DFT results

Task: estimate the rSCAN result for CrPt3Se8 (C2/m) (remark: doubtful: it includes the strain energy of another functional's geometry).
Answer: heat of formation -0.5 eV/atom

Task: estimate the vdW-DF2 result for Au12In3Sn (P4/mmm) (remark: doubtful: it includes the strain energy of another functional's geometry).
Answer: heat of formation 0.1 eV/atom

Task: estimate the DFT-PBEsol result for Ag2InGaSeTe3 (Cm) (Cm order with 50% unlike pairs).
Answer: heat of formation -0.2 eV/atom

Q: What does MACE-MPA-0 (machine-learned potential) give for TiGa3 (Pm-3m)?
A: The heat of formation is -0.4 eV/atom.

Task: estimate the MS-B86bl result for Hf4RuRh (P4/mmm).
Answer: heat of formation -0.6 eV/atom

Q: What does DFT-r2SCAN give for ZrFeGa (P-62m)?
A: The heat of formation is -0.2 eV/atom.

Q: What does DFT-r2SCAN give for Pd2Se3 (R-3)?
A: The heat of formation is -0.3 eV/atom.

Q: What does PET-OMAD-S (machine-learned potential) give for Sn7Ge2Si5 (R3m)?
A: The heat of formation is 0.1 eV/atom.

Task: estimate the optB86b-vdW result for MoPt7 (P-6m2).
Answer: heat of formation -0.1 eV/atom

Task: estimate the DFT-PBEsol result for ScSi2 (Fm-3m).
Answer: heat of formation 0.0 eV/atom

Task: estimate the SCAN result for KClF6 (R-3m) (remark: doubtful: it includes the strain energy of another functional's geometry).
Answer: heat of formation -1.3 eV/atom

Q: What does DFT-r2SCAN give for Ni2PdCuIn2 (P-6m2)?
A: The heat of formation is -0.1 eV/atom.

Q: What does DFT-PBEsol give for Pb3VN3 (Cmcm)?
A: The heat of formation is 0.2 eV/atom.

Q: What does DFT-r2SCAN give for BaSb5O8 (P4/m)?
A: The heat of formation is -1.4 eV/atom.

Task: estimate the DFT-r2SCAN result for Hg8Cd2SeS5Te4 (Cm).
Answer: heat of formation -0.2 eV/atom

Task: estimate the SevenNet-0 (machine-learned potential) result for CdRhCo2C (P4/mmm).
Answer: heat of formation 0.0 eV/atom

Task: estimate the DFT-PBEsol result for Mo3Co3Pt2 (Pmm2).
Answer: heat of formation 0.0 eV/atom

Task: estimate the optB86b-vdW result for Ni7Zn3 (C2/m) (spins ferromagnetic) (remark: doubtful: it includes the strain energy of another functional's geometry).
Answer: heat of formation -0.1 eV/atom

Task: estimate the MS-B86bl result for CoNi2Ge (P4/mmm).
Answer: heat of formation -0.3 eV/atom

Q: What does DFT-r2SCAN give for YPd2Zn (P6_3/mmc)?
A: The heat of formation is -0.8 eV/atom.

Task: estimate the MS2 result for HfAgSi2 (P4/nmm) (remark: doubtful: it includes the strain energy of another functional's geometry).
Answer: heat of formation -0.2 eV/atom

Q: What does MS0 give for LiNbOsSn (F-43m)?
A: The heat of formation is -0.4 eV/atom.

Task: estimate the DFT (LDA) result for BaTi2PbO6 (P4/mmm) (remark: doubtful: it includes the strain energy of another functional's geometry).
Answer: heat of formation -3.2 eV/atom

Q: What does r2SCAN+rVV10 give for ordered Ge0.375Si0.625 (Pmm2) (remark: doubtful: it includes the strain energy of another functional's geometry)?
A: The heat of formation is 0.0 eV/atom.

Q: What does N12 give for HfZr4C4N (I4/mmm)?
A: The heat of formation is -1.1 eV/atom.

Q: What does SOGGA give for HgIn4As4S (R3m)?
A: The heat of formation is -0.2 eV/atom.

Task: estimate the DFT-HSE06 result for NaAlS2 (I-42d).
Answer: heat of formation -1.3 eV/atom

Task: estimate the DFT-PBEsol result for InBSbAs (Pmm2).
Answer: heat of formation 0.3 eV/atom

Q: What does vdW-DF2 give for Ti3NbAl8 (Cm) (remark: doubtful: it includes the strain energy of another functional's geometry)?
A: The heat of formation is -0.4 eV/atom.

Task: estimate the vdW-DF-cx result for KCd2Hg2As3 (R-3m).
Answer: heat of formation -0.2 eV/atom

Task: estimate the DFT-PBEsol result for CoGe2 (I4/mcm).
Answer: heat of formation -0.2 eV/atom

Q: What does DFT-r2SCAN give for TlLuTe2 (P6_3/mmc)?
A: The heat of formation is -1.2 eV/atom.